Compound  Method  Remark  Log10 of the binding constant at 25 °C
aqueous equilibrium [NbF6]⁻ + F⁻ ⇌ [NbF7]²⁻  DLPNO-CCSD(T)/CBS//B3LYP-D4 plus ωB97M-V/SMD solvation with no outer waters  the same calculation in ωB97M-V/SMD missed its lab check; the method's mean absolute error on like measurements is 9.5 log units  7.8